Relaxed structures from a DFT study of these cases:
- a regular Si-Si bond with added 2 F near the interface of SiO2 on Si0.5Ge0.5(001) strained to Si
- a regular Si-Si bond near the interface of SiO2 on Si0.5Ge0.5(001) strained to Si

They can include metastable forms and reference structures, such as a clean host or a free molecule. Learned potentials proposed many of the starting structures, and made any amorphous part.

A periodic cell (F2Ge44H6O69Si89, charge +1, net moment 1 μB), relaxed in r2SCAN:
210
Lattice="10.8886 0 0 0 10.8886 0 0.5626 0.159 30.5215" pbc="T T T"
O 2.862 8.158 0.133
O 8.385 2.666 0.259
Si 4.408 4.137 0.63
Si 1.687 7.082 0.563
Si 3.935 9.321 0.606
Si 1.312 1.248 0.692
Si 7.504 7.344 0.742
Si 9.141 9.099 0.729
Si 7.292 1.538 0.759
Si 9.453 3.788 0.825
Si 2.808 5.397 1.858
Ge 5.629 8.233 1.924
Si 8.32 5.499 1.988
Ge 0.143 8.232 1.952
Si 2.817 10.883 1.983
Ge 5.732 2.795 2.051
Si 8.3 10.819 2.114
Ge 0.127 2.654 2.165
Ge 4.229 1.383 3.344
Ge 4.22 6.768 3.281
Si 1.55 4.091 3.386
Ge 9.727 6.791 3.415
Si 1.508 9.552 3.401
Ge 9.647 1.274 3.534
Si 7.038 4.158 3.456
Si 6.894 9.55 3.467
Si 2.898 8.18 4.729
Si 2.907 2.766 4.781
Si 8.345 2.769 4.845
Ge 0.191 5.404 4.846
Ge 5.578 5.444 4.812
Si 8.325 8.194 4.789
Ge 0.176 10.816 4.906
Ge 5.551 10.9 4.86
Ge 1.573 1.38 6.209
Ge 6.99 1.396 6.226
Si 4.224 4.09 6.208
Si 9.688 4.07 6.244
Ge 1.594 6.823 6.196
Ge 6.993 6.82 6.207
Si 4.18 9.511 6.201
Si 9.649 9.497 6.24
Ge 5.617 2.785 7.639
Si 2.906 5.431 7.623
Si 8.326 5.412 7.616
Ge 0.181 8.184 7.626
Ge 5.601 8.212 7.625
Si 2.87 10.855 7.622
Si 8.338 10.878 7.622
Ge 0.186 2.744 7.657
Ge 4.222 1.365 8.986
Si 1.582 4.092 9.019
Ge 9.673 6.79 9.001
Si 1.546 9.529 9.039
Si 7.01 9.544 9.004
Ge 9.668 1.357 9.062
Si 7.011 4.097 9.052
Ge 4.233 6.806 9.051
Si 2.929 2.761 10.414
Ge 11.07 5.414 10.408
Si 8.33 8.176 10.396
Ge 5.636 10.898 10.386
Si 8.335 2.762 10.48
Ge 5.641 5.429 10.479
Si 2.887 8.205 10.458
Ge 11.057 10.84 10.478
Ge 1.616 1.369 11.809
Si 9.695 4.13 11.836
Ge 1.545 6.782 11.845
Si 9.63 9.477 11.823
Si 4.295 9.559 11.776
Ge 6.953 1.381 11.869
Si 4.25 4.074 11.851
Ge 7.044 6.825 11.88
Ge 11.118 2.791 13.173
Si 2.929 5.414 13.241
Ge 5.637 8.254 13.238
Si 8.256 10.789 13.203
Si 3.037 10.916 13.19
Ge 5.603 2.791 13.348
Si 8.404 5.459 13.309
Ge 10.974 8.117 13.251
Ge 9.632 1.37 14.401
Si 1.677 9.467 14.364
Si 1.605 4.077 14.633
Ge 4.264 6.849 14.616
Si 7.057 4.144 14.7
Si 6.965 9.524 14.749
Ge 4.24 1.375 14.8
Ge 9.625 6.823 14.877
Si 11.1 10.804 15.475
Si 8.397 2.67 15.951
Si 2.783 8.161 15.962
F 10.199 9.584 16.034
Ge 11.137 5.351 16.103
Ge 5.755 5.603 16.06
Si 2.988 2.905 16.18
Ge 5.651 10.876 16.221
Si 8.113 8.157 16.302
O 0.792 0.574 16.806
Si 10.09 3.572 17.259
Si 4.217 4.488 17.319
Si 3.933 9.612 17.333
Si 7.377 1.179 17.434
Si 1.835 6.526 17.414
O 2.236 2.441 17.594
Si 0.72 1.873 17.766
O 3.092 5.569 17.847
Ge 6.707 7.021 17.819
O 8.585 0.15 17.898
H 3.015 10.6 17.957
Si 8.87 9.44 18.088
O 5.033 3.913 18.601
H 9.637 3.99 18.598
O 10.333 8.965 18.624
O 6.859 2.002 18.736
O 1.172 7.029 18.81
Si 5.154 8.514 18.932
O 0.382 1.284 19.208
Si 6.323 3.373 19.414
O 9.536 6.477 19.401
F 8.023 9.068 19.416
O 7.545 4.447 19.489
Si 10.712 7.618 19.478
Si 7.973 6.024 19.667
O 5.627 9.868 19.745
O 4.579 7.498 20.082
Si 10.905 1.185 20.763
O 5.797 3.05 20.888
O 9.297 1.055 21.002
O 11.048 8.06 20.993
O 7.747 6.352 21.253
Si 5.539 10.356 21.292
O 0.689 10.704 21.325
O 0.578 2.529 21.428
O 4.599 0.762 21.454
O 3.21 2.95 21.554
Si 4.478 7.617 21.702
Si 4.674 2.337 21.803
O 7.01 10.748 21.807
O 1.524 4.902 22.047
Si 10.931 9.359 21.959
Si 8.55 0.141 22.127
O 2.966 7.218 22.097
O 4.872 9.133 22.129
Si 1.76 3.287 22.21
O 9.351 9.625 22.224
O 5.484 6.604 22.447
Si 7.001 6.105 22.677
Si 2.292 6.013 22.934
O 7.023 4.542 23.125
O 5.191 2.581 23.32
O 0.805 9.076 23.346
O 8.669 0.918 23.532
O 1.631 2.754 23.725
O 3.486 5.203 23.67
O 7.646 6.973 23.886
Si 6.237 3.523 24.122
O 1.342 6.618 24.086
H 2.145 3.171 24.424
Si 0.644 8.001 24.537
O 9.985 7.697 24.768
Si 8.091 1.199 25.001
O 7.229 2.567 24.965
O 5.42 4.421 25.198
Si 3.967 5.113 25.197
Si 8.541 7.198 25.214
O 7.184 10.809 25.456
O 2.835 4.162 25.873
O 4.042 6.578 25.861
O 1.285 8.574 25.889
O 9.354 1.429 25.991
O 8.673 5.788 26.021
O 7.942 8.351 26.192
O 5.429 8.845 26.234
H 2.803 10.56 26.32
Si 6.883 9.551 26.436
O 0.787 2.676 26.687
Si 4.55 7.671 26.94
Si 2.138 9.423 26.963
Si 10.171 2.224 27.128
Si 2.068 3.541 27.147
O 9.367 3.595 27.48
Si 8.97 5.171 27.485
O 3.258 8.405 27.59
O 3.135 2.588 27.899
O 5.285 4.17 27.94
O 6.944 10.16 27.946
O 5.434 6.852 28.039
O 1.662 4.773 28.102
O 1.145 9.986 28.116
O 10.201 6.021 28.159
O 5.434 1.469 28.252
O 10.34 1.181 28.368
O 7.623 5.338 28.363
Si 4.598 2.821 28.537
Si 6.037 5.458 28.604
Si 6.185 0.235 28.993
Si 0.594 5.538 29.031
Si 11.018 10.778 29.084
O 9.912 9.738 29.677
O 1.401 6.738 29.767
H 7.774 7.264 29.834
O 5.101 10.23 29.808
O 7.265 0.903 29.991
O 4.463 3.11 30.132
O 10.917 4.483 30.11
H 2.445 2.278 30.191
O 5.766 5.392 30.215
O 0.893 0.358 30.432

A periodic cell (F2Ge44H6O69Si89, charge +1, net moment 1 μB), relaxed in HSE06:
210
Lattice="10.8886 0 0 0 10.8886 0 0.5626 0.159 30.5215" pbc="T T T"
O 2.893 8.172 0.159
O 8.382 2.692 0.285
Si 4.401 4.132 0.627
Si 1.732 7.092 0.603
Si 3.961 9.332 0.642
Si 1.325 1.22 0.683
Si 7.302 1.548 0.771
Si 7.514 7.348 0.786
Si 9.164 9.082 0.758
Si 9.438 3.794 0.906
Si 2.827 5.403 1.87
Ge 5.715 2.784 2.045
Si 8.299 5.504 2.036
Ge 0.158 8.223 1.972
Ge 5.639 8.241 1.954
Si 2.818 10.885 2
Si 8.303 10.822 2.103
Ge 0.131 2.623 2.172
Ge 4.213 6.782 3.302
Ge 4.214 1.396 3.359
Si 1.546 4.097 3.381
Ge 9.718 6.806 3.436
Si 1.497 9.567 3.422
Si 6.997 4.166 3.472
Si 6.896 9.577 3.476
Ge 9.629 1.271 3.55
Si 2.885 8.198 4.726
Si 2.897 2.793 4.776
Si 8.325 2.784 4.83
Ge 0.184 5.41 4.838
Ge 5.551 5.455 4.823
Si 8.319 8.224 4.782
Ge 5.541 0.03 4.857
Ge 0.155 10.825 4.916
Ge 1.549 1.415 6.196
Ge 6.967 1.426 6.226
Si 4.19 4.117 6.225
Si 9.66 4.094 6.23
Ge 1.573 6.845 6.192
Ge 6.974 6.856 6.188
Si 4.158 9.538 6.194
Si 9.618 9.516 6.257
Ge 0.163 2.782 7.63
Ge 5.593 2.816 7.63
Si 8.297 5.447 7.575
Si 2.873 5.464 7.62
Ge 0.156 8.203 7.615
Ge 5.584 8.247 7.598
Si 2.842 10.889 7.587
Si 8.303 10.908 7.613
Ge 4.173 1.403 8.966
Ge 9.634 1.406 9.032
Si 1.544 4.128 9.014
Si 6.983 4.157 9.023
Ge 9.635 6.808 8.985
Ge 4.206 6.859 9.028
Si 1.515 9.575 9.007
Si 6.962 9.587 9
Si 2.889 2.8 10.394
Si 8.311 2.832 10.423
Ge 11.02 5.434 10.396
Ge 5.601 5.477 10.442
Si 8.298 8.216 10.351
Si 2.862 8.27 10.409
Ge 5.568 10.94 10.365
Ge 11.033 10.902 10.428
Ge 1.566 1.421 11.805
Ge 6.89 1.485 11.78
Si 4.203 4.131 11.819
Si 9.662 4.138 11.846
Ge 1.517 6.843 11.77
Ge 7.002 6.881 11.838
Si 9.595 9.547 11.752
Si 4.204 9.638 11.784
Ge 10.972 8.208 13.145
Si 8.191 10.886 13.053
Si 2.947 0.105 13.233
Ge 11.082 2.802 13.219
Si 2.849 5.46 13.174
Si 8.346 5.493 13.248
Ge 5.574 8.312 13.171
Ge 5.549 2.846 13.304
Ge 9.517 1.351 14.406
Si 1.582 9.509 14.418
Ge 4.179 6.904 14.518
Si 1.579 4.144 14.642
Si 6.881 9.705 14.582
Si 7.011 4.181 14.653
Ge 9.671 6.871 14.698
Ge 4.169 1.502 14.818
Si 11.135 0.096 15.52
Si 8.364 2.731 15.934
Ge 5.699 5.691 15.941
Si 2.801 8.237 15.939
Si 8.226 8.356 15.901
Ge 11.107 5.462 16.061
Ge 5.607 0.099 16.175
Si 2.995 3.083 16.245
O 1.041 1.14 16.438
F 10.638 10.059 16.988
Si 10.024 3.718 17.236
Si 3.991 9.652 17.332
Si 7.295 1.293 17.43
Si 4.199 4.699 17.383
Si 1.779 6.676 17.369
Ge 6.796 7.245 17.372
Si 9.095 9.605 17.609
Si 0.762 2.121 17.723
O 2.261 2.746 17.733
O 8.379 0.122 17.945
O 3.033 5.755 17.895
H 3.054 10.591 18.017
H 9.464 4.136 18.531
O 0.981 7.333 18.632
O 6.881 2.248 18.687
O 5.03 4.145 18.67
Si 5.354 8.53 18.823
O 9.648 8.807 18.886
O 11.226 1.221 18.998
Si 6.315 3.568 19.455
O 7.461 4.732 19.609
Si 10.594 7.646 19.561
O 6.008 9.812 19.625
O 9.704 6.295 19.746
O 4.762 7.516 19.955
F 7.456 7.313 20.164
Si 8.244 5.942 20.348
Si 11.01 1.282 20.609
O 5.847 3.114 20.914
O 9.437 1.253 21.021
O 11.131 8.22 20.961
O 0.78 2.666 21.067
Si 5.769 10.356 21.144
O 4.739 0.71 21.203
O 0.796 10.834 21.25
O 3.317 2.863 21.601
Si 4.774 7.589 21.583
O 7.161 10.913 21.692
Si 4.778 2.236 21.756
O 1.769 4.984 21.867
O 8.299 5.731 21.931
Si 11.026 9.514 21.933
O 3.267 7.24 22.039
O 5.185 9.106 21.997
Si 8.667 0.324 22.118
Si 1.849 3.362 22.055
O 9.456 9.805 22.188
O 5.805 6.539 22.251
Si 2.478 6.077 22.828
Si 7.095 5.921 23.01
O 5.289 2.281 23.285
O 0.843 9.191 23.336
O 8.673 1.047 23.55
O 1.442 2.876 23.533
O 6.808 4.449 23.566
O 3.579 5.239 23.665
O 1.428 6.713 23.866
O 7.554 6.925 24.181
Si 6.06 3.247 24.328
H 1.738 3.338 24.322
Si 0.684 8.022 24.447
O 10.025 7.659 24.668
Si 8.118 1.123 25.061
O 7.09 2.36 25.182
Si 3.853 5.021 25.231
O 5.016 3.922 25.349
Si 8.657 7.166 25.343
O 7.356 10.626 25.428
O 2.501 4.355 25.828
O 1.32 8.509 25.832
O 4.216 6.44 25.888
O 9.38 1.412 26.023
O 8.868 5.74 26.083
O 5.578 8.722 26.24
H 2.817 10.504 26.284
O 8.131 8.3 26.38
Si 7.003 9.463 26.5
O 0.796 2.619 26.732
Si 4.646 7.591 26.944
Si 2.171 9.352 26.922
Si 10.19 2.171 27.188
Si 2.038 3.553 27.153
O 3.319 8.337 27.497
O 9.411 3.547 27.574
Si 9.072 5.136 27.567
O 3.256 2.664 27.713
O 5.452 4.156 27.965
O 6.957 10.174 27.956
O 5.488 6.829 28.105
O 1.171 9.895 28.078
O 10.296 5.99 28.218
O 5.434 1.461 28.279
O 1.689 4.659 28.258
O 10.372 1.091 28.382
O 7.717 5.378 28.404
Si 4.651 2.852 28.5
Si 6.133 5.452 28.665
Si 6.202 0.242 29.017
Si 0.655 5.52 29.133
Si 11.07 10.689 29.081
O 9.965 9.671 29.693
O 1.484 6.736 29.791
O 5.138 10.233 29.843
H 7.782 7.281 29.878
O 7.291 0.925 29.985
O 4.404 3.178 30.074
H 2.457 2.25 30.177
O 10.928 4.546 30.242
O 5.838 5.368 30.26
O 0.976 0.285 30.399

A periodic cell (F2Ge44H6O69Si89), relaxed in HSE06:
210
Lattice="10.8886 0 0 0 10.8886 0 0.5626 0.159 30.5215" pbc="T T T"
O 2.861 8.132 0.156
O 8.374 2.648 0.271
Si 1.69 7.062 0.602
Si 3.925 9.296 0.64
Si 1.306 1.196 0.729
Si 4.38 4.138 0.655
Si 9.121 9.076 0.726
Si 7.273 1.53 0.773
Si 9.447 3.759 0.844
Si 7.492 7.316 0.752
Si 2.787 5.378 1.881
Ge 5.614 8.194 1.931
Ge 5.698 2.765 2.049
Si 8.297 5.462 1.984
Ge 0.113 8.199 1.953
Si 2.791 10.829 2.015
Si 8.262 10.784 2.1
Ge 0.114 2.618 2.174
Ge 4.197 6.736 3.295
Ge 4.202 1.343 3.35
Si 1.53 4.057 3.398
Ge 9.696 6.748 3.412
Si 1.47 9.501 3.422
Ge 9.617 1.224 3.526
Si 7.01 4.119 3.454
Si 6.868 9.512 3.468
Si 2.855 8.125 4.723
Si 2.87 2.716 4.771
Si 8.305 2.711 4.819
Ge 0.147 5.35 4.838
Ge 5.536 5.383 4.796
Si 8.279 8.135 4.767
Ge 0.121 10.757 4.9
Ge 5.51 10.845 4.852
Ge 1.528 1.323 6.188
Ge 6.951 1.338 6.213
Si 4.18 4.034 6.198
Si 9.639 4.003 6.225
Ge 1.55 6.766 6.191
Ge 6.945 6.755 6.188
Si 9.587 9.426 6.225
Si 4.131 9.451 6.19
Ge 5.564 2.718 7.607
Ge 11.017 2.667 7.622
Si 8.26 5.327 7.576
Si 2.851 5.358 7.596
Ge 5.541 8.133 7.591
Ge 11 8.113 7.596
Si 2.805 10.783 7.586
Si 8.269 10.789 7.593
Ge 4.158 1.292 8.942
Ge 9.616 1.254 9.017
Si 1.525 4.011 8.982
Si 6.96 4.009 9.031
Ge 4.166 6.736 9.028
Ge 9.6 6.701 8.959
Si 1.469 9.463 9.002
Si 6.936 9.454 8.982
Ge 10.986 5.308 10.341
Si 8.268 8.086 10.349
Ge 5.529 10.795 10.33
Si 8.269 2.624 10.419
Si 2.853 2.666 10.363
Ge 5.578 5.347 10.427
Si 2.78 8.125 10.399
Ge 10.993 10.76 10.457
Si 4.127 9.512 11.726
Ge 6.892 1.22 11.804
Ge 1.547 1.295 11.801
Si 4.179 3.978 11.777
Si 9.651 3.966 11.754
Ge 1.424 6.701 11.774
Ge 6.975 6.741 11.833
Si 9.568 9.374 11.789
Si 2.805 5.314 13.107
Ge 5.498 8.202 13.095
Ge 5.522 2.631 13.213
Ge 11.05 2.685 13.184
Si 8.344 5.274 13.159
Ge 10.885 8.012 13.234
Si 8.174 10.634 13.17
Si 2.888 10.823 13.226
Ge 9.568 1.205 14.381
Ge 4.124 6.758 14.421
Si 6.981 3.959 14.516
Si 1.516 9.379 14.454
Si 1.563 4.034 14.6
Si 6.832 9.351 14.681
Ge 4.198 1.304 14.76
Ge 9.533 6.597 14.757
Si 10.85 10.585 15.616
Ge 5.846 5.664 15.699
Si 8.353 2.585 15.858
Si 7.523 7.397 15.883
Si 2.81 8.1 15.912
Si 3.041 2.942 16.113
Ge 11.125 5.321 16.104
F 9.802 9.453 16.107
Ge 5.644 10.823 16.18
O 0.603 0.405 16.906
Si 10.054 3.497 17.166
Si 4.331 4.643 17.237
Si 3.98 9.538 17.324
Si 7.337 1.184 17.421
O 2.216 2.35 17.43
Si 1.845 6.561 17.393
Si 0.697 1.813 17.703
O 3.131 5.619 17.789
H 3.001 10.487 17.917
O 8.449 10.979 17.965
Ge 7.301 7.744 18.217
H 9.55 3.893 18.496
O 5.131 4.089 18.532
O 6.9 2.152 18.666
O 10.229 8.945 18.68
Si 8.706 9.528 18.653
O 1.252 7.162 18.792
Si 5.295 8.694 19.027
O 0.406 1.382 19.218
Si 6.397 3.53 19.359
O 7.578 4.655 19.441
Si 10.809 7.685 19.545
O 9.764 6.425 19.606
Si 8.158 6.146 19.805
O 5.718 10.066 19.84
O 4.724 7.65 20.151
F 8.435 9.758 20.205
Si 10.979 1.333 20.785
O 5.874 3.19 20.837
O 11.128 8.249 21.029
O 9.388 1.235 21.126
O 0.689 2.698 21.363
O 7.911 6.37 21.395
Si 5.63 10.523 21.397
O 0.772 10.866 21.372
O 4.667 0.915 21.508
O 3.31 3.124 21.524
Si 4.764 2.5 21.788
Si 4.606 7.756 21.766
O 1.621 5.054 22.034
Si 11.029 9.527 22.033
O 7.069 10.935 21.983
O 3.094 7.345 22.143
Si 8.636 0.311 22.242
Si 1.855 3.439 22.173
O 4.972 9.275 22.204
O 5.614 6.742 22.505
O 9.498 9.843 22.461
Si 7.107 6.202 22.788
Si 2.383 6.143 22.949
O 5.262 2.738 23.305
O 7.096 4.654 23.272
O 0.94 9.19 23.386
O 8.704 1.128 23.627
O 1.709 2.868 23.669
O 3.546 5.31 23.701
O 7.749 7.089 23.973
O 1.411 6.728 24.086
Si 6.263 3.623 24.208
H 2.173 3.285 24.399
Si 0.744 8.114 24.568
O 10.09 7.812 24.839
Si 8.07 1.281 25.085
O 7.183 2.633 25.086
Si 3.956 5.178 25.244
O 5.406 4.492 25.269
Si 8.65 7.305 25.293
O 7.181 10.855 25.467
O 2.804 4.21 25.858
O 4.002 6.623 25.938
O 1.41 8.666 25.909
O 9.303 1.461 26.11
O 8.767 5.886 26.082
O 5.494 8.82 26.229
O 8.034 8.455 26.256
H 2.857 10.681 26.426
Si 6.907 9.597 26.457
O 0.776 2.686 26.674
Si 4.578 7.709 26.987
Si 2.203 9.513 27.025
Si 2.042 3.572 27.132
Si 10.178 2.26 27.192
O 9.409 3.654 27.523
Si 8.99 5.222 27.538
O 3.333 8.507 27.643
O 3.114 2.633 27.882
O 5.278 4.179 27.967
O 6.898 10.205 27.959
O 1.605 4.794 28.076
O 5.437 6.863 28.078
O 1.156 10.02 28.149
O 5.369 1.479 28.292
O 10.179 6.067 28.269
O 10.382 1.219 28.425
O 7.606 5.346 28.354
Si 4.56 2.847 28.558
Si 6.029 5.461 28.636
Si 6.143 0.256 29.027
Si 0.59 5.534 29.08
Si 11.012 10.781 29.125
O 9.896 9.731 29.672
O 1.433 6.707 29.795
H 7.752 7.242 29.847
O 5.089 10.234 29.852
O 7.24 0.931 29.986
O 4.389 3.151 30.138
O 10.935 4.455 30.14
H 2.462 2.165 30.191
O 5.766 5.378 30.239
O 0.859 0.313 30.495

A periodic cell (F2Ge44H6O69Si89, charge +2), relaxed in HSE06:
210
Lattice="10.8886 0 0 0 10.8886 0 0.5626 0.159 30.5215" pbc="T T T"
O 2.895 8.168 0.161
O 8.391 2.69 0.288
Si 4.401 4.146 0.636
Si 1.728 7.094 0.603
Si 3.962 9.33 0.641
Si 1.329 1.221 0.689
Si 7.305 1.553 0.773
Si 7.52 7.35 0.784
Si 9.162 9.092 0.758
Si 9.455 3.793 0.892
Si 2.825 5.409 1.879
Ge 5.724 2.795 2.047
Si 8.315 5.505 2.027
Ge 0.16 8.232 1.971
Ge 5.644 8.24 1.952
Si 2.823 10.883 2.002
Si 8.305 10.825 2.11
Ge 0.141 2.629 2.176
Ge 4.223 6.782 3.304
Ge 4.225 1.396 3.355
Si 1.555 4.096 3.389
Ge 9.729 6.805 3.433
Si 1.506 9.564 3.424
Si 7.017 4.166 3.47
Si 6.902 9.572 3.478
Ge 9.64 1.271 3.55
Si 2.895 8.196 4.729
Si 2.91 2.787 4.779
Si 8.338 2.781 4.833
Ge 0.191 5.409 4.84
Ge 5.567 5.452 4.822
Si 8.328 8.217 4.782
Ge 5.548 0.028 4.856
Ge 0.166 10.822 4.917
Ge 1.564 1.407 6.2
Ge 6.98 1.418 6.224
Si 4.208 4.111 6.223
Si 9.674 4.089 6.234
Ge 1.587 6.838 6.192
Ge 6.991 6.846 6.194
Si 4.168 9.534 6.197
Si 9.631 9.509 6.256
Ge 0.178 2.774 7.632
Ge 5.609 2.807 7.63
Si 8.313 5.436 7.586
Si 2.888 5.454 7.618
Ge 0.171 8.195 7.615
Ge 5.597 8.24 7.596
Si 2.855 10.88 7.596
Si 8.316 10.898 7.611
Ge 4.19 1.397 8.971
Ge 9.65 1.393 9.03
Si 1.564 4.116 9.015
Si 7 4.138 9.03
Ge 4.221 6.849 9.026
Ge 9.659 6.798 8.991
Si 1.528 9.562 9.014
Si 6.978 9.576 8.998
Si 8.313 8.205 10.35
Si 2.904 2.79 10.402
Si 8.331 2.81 10.432
Ge 11.048 5.42 10.403
Ge 5.613 5.462 10.438
Si 2.877 8.255 10.414
Ge 5.586 10.928 10.367
Ge 11.044 10.889 10.432
Ge 1.581 1.404 11.806
Ge 6.91 1.456 11.795
Si 4.223 4.121 11.827
Si 9.691 4.115 11.844
Ge 1.548 6.825 11.788
Ge 7.023 6.856 11.828
Si 9.608 9.529 11.755
Si 4.221 9.624 11.782
Ge 10.983 8.19 13.146
Si 8.219 10.863 13.078
Si 2.962 0.087 13.231
Ge 11.104 2.784 13.227
Si 2.876 5.435 13.206
Si 8.369 5.47 13.235
Ge 5.602 8.289 13.16
Ge 5.568 2.831 13.307
Ge 9.533 1.344 14.423
Si 1.586 9.498 14.411
Ge 4.196 6.927 14.54
Si 7.054 4.154 14.646
Si 6.879 9.673 14.596
Si 1.598 4.12 14.662
Ge 9.702 6.82 14.691
Ge 4.181 1.492 14.811
Si 11.156 0.09 15.523
Si 8.287 8.328 15.906
Si 8.377 2.708 15.963
Ge 5.72 5.634 15.957
Si 2.785 8.234 15.952
Ge 11.129 5.437 16.083
Ge 5.61 0.086 16.169
Si 3.012 3.055 16.26
O 1.071 1.111 16.456
F 10.649 10.032 16.995
Ge 6.547 7.47 17.197
Si 10.053 3.687 17.253
Si 3.902 9.737 17.314
Si 7.295 1.249 17.436
Si 4.202 4.672 17.411
Si 1.793 6.662 17.39
Si 9.125 9.582 17.631
Si 0.788 2.093 17.741
O 2.287 2.72 17.752
O 3.056 5.747 17.908
H 2.973 10.714 17.942
O 8.379 10.97 17.947
H 9.522 4.092 18.56
O 6.834 2.157 18.701
O 5.063 4.133 18.678
O 1.015 7.335 18.652
Si 5.202 8.655 18.861
O 9.662 8.781 18.905
O 11.235 1.199 19.01
Si 6.325 3.498 19.464
O 7.541 4.589 19.58
Si 10.619 7.623 19.579
O 9.729 6.265 19.7
F 7.378 7.116 19.686
O 5.951 9.868 19.655
O 4.695 7.575 19.952
Si 8.249 5.886 20.231
Si 11.001 1.265 20.624
O 5.847 3.096 20.926
O 9.422 1.23 21.012
O 11.129 8.191 20.985
O 0.761 2.655 21.081
Si 5.731 10.39 21.195
O 4.7 0.735 21.265
O 0.783 10.813 21.256
O 3.3 2.909 21.574
Si 4.706 7.62 21.593
O 7.142 10.911 21.719
Si 4.748 2.272 21.786
O 8.239 5.907 21.818
O 1.719 4.988 21.89
Si 11.012 9.497 21.949
O 3.206 7.251 22.033
O 5.129 9.129 22.014
Si 8.659 0.31 22.126
Si 1.828 3.366 22.065
O 5.764 6.576 22.211
O 9.436 9.781 22.171
Si 2.438 6.082 22.846
Si 7.072 5.977 22.955
O 5.247 2.353 23.312
O 6.852 4.468 23.443
O 0.827 9.191 23.353
O 1.456 2.852 23.54
O 8.695 1.031 23.553
O 3.57 5.262 23.657
O 1.403 6.714 23.895
O 7.53 6.942 24.153
H 1.78 3.292 24.331
Si 6.099 3.32 24.294
Si 0.658 8.027 24.472
O 9.995 7.669 24.658
Si 8.12 1.148 25.058
O 7.129 2.42 25.129
Si 3.869 5.061 25.226
O 5.122 4.065 25.328
Si 8.623 7.185 25.333
O 7.318 10.674 25.428
O 2.56 4.309 25.81
O 4.155 6.497 25.881
O 1.283 8.513 25.858
O 9.373 1.423 26.03
O 8.833 5.766 26.084
O 5.549 8.757 26.239
O 8.097 8.332 26.35
H 2.776 10.521 26.259
Si 6.975 9.498 26.493
O 0.785 2.643 26.724
Si 4.616 7.628 26.948
Si 2.144 9.378 26.927
Si 2.037 3.562 27.147
Si 10.182 2.195 27.19
O 3.299 8.38 27.513
O 9.395 3.569 27.563
Si 9.044 5.155 27.567
O 3.225 2.662 27.755
O 5.403 4.173 27.971
O 6.949 10.194 27.954
O 5.461 6.845 28.092
O 1.154 9.93 28.084
O 1.677 4.711 28.203
O 10.262 6.007 28.234
O 5.425 1.476 28.29
O 10.363 1.125 28.394
O 7.683 5.385 28.396
Si 4.63 2.858 28.521
Si 6.099 5.468 28.658
Si 6.196 0.254 29.022
Si 0.642 5.53 29.118
Si 11.054 10.718 29.09
O 9.951 9.693 29.698
O 1.469 6.737 29.799
O 5.137 10.237 29.846
H 7.788 7.278 29.877
O 7.286 0.93 29.993
O 4.404 3.179 30.099
H 2.465 2.246 30.183
O 10.946 4.521 30.216
O 5.815 5.389 30.258
O 0.959 0.3 30.415
